1. a bilayer of α-In2Se3-type In2S3 (fourfold side up) on α-In2Se3-type In2S3 (fourfold side down) in AbBcA BaCcB stacking, at +4% biaxial strain, sites lettered from the bottom, anions in capitals: rev-vdW-DF2 with spin-orbit coupling (remark: not checked against measurements) avg. ESP at upper-layer atoms minus avg. ESP at lower-layer atoms -6.9 mV